Calculated properties

| formula | symmetry | method | result |
|---|---|---|---|
| Ca2Pd7P4 | Pmn21 | DFT-r2SCAN | states at the Fermi level per eV per atom of its element (Ca 3d) 0.30; states at the Fermi level per eV per atom of its element (Pd 4d) 0.37; states at the Fermi level per eV per atom of its element (P 3p) 0.55 |
| Sc4IrAg3 | R-3m | DFT-r2SCAN | states at the Fermi level per eV per atom of its element (Sc 3d) 0.89; states at the Fermi level per eV per atom of its element (Ir 5d) 0.22; states at the Fermi level per eV per atom of its element (Ag 4d) 0.084 |
| Y2Mg3Ag9 | C222 | DFT-r2SCAN | states at the Fermi level per eV per atom of its element (Y 4d) 1.29; states at the Fermi level per eV per atom of its element (Ag 4d) 0.041 |
| La3Ag2In2 | C2/m | DFT-r2SCAN | states at the Fermi level per eV per atom of its element (La 5d) 0.78; states at the Fermi level per eV per atom of its element (La 4f) 0.083; states at the Fermi level per eV per atom of its element (Ag 4d) 0.033; states at the Fermi level per eV per atom of its element (In 5s) 0.019; states at the Fermi level per eV per atom of its element (In 5p) 0.53 |
| Zr6Pb2O | P4/mnc | DFT-r2SCAN | states at the Fermi level per eV per atom of its element (Zr 4d) 0.72; states at the Fermi level per eV per atom of its element (Pb 6s) 0.012; states at the Fermi level per eV per atom of its element (Pb 6p) 0.13; states at the Fermi level per eV per atom of its element (O 2p) 0.073 |
| Li6PaO6 | R-3m | DFT-r2SCAN | states at the Fermi level per eV per atom of its element (Pa 6d) 0.008; states at the Fermi level per eV per atom of its element (Pa 5f) 0.19; states at the Fermi level per eV per atom of its element (O 2p) 0.36 |
| Mn3Co4As | I4/mmm | DFT-r2SCAN | states at the Fermi level per eV per atom of its element (Mn 3d) 0.39; states at the Fermi level per eV per atom of its element (Co 3d) 0.37; states at the Fermi level per eV per atom of its element (As 4s) 0.045; states at the Fermi level per eV per atom of its element (As 4p) 0.10 |
| Mg5Ni2Ga12 | Cmmm | DFT-r2SCAN | states at the Fermi level per eV per atom of its element (Ni 3d) 0.43; states at the Fermi level per eV per atom of its element (Ga 4s) 0.074; states at the Fermi level per eV per atom of its element (Ga 4p) 0.27 |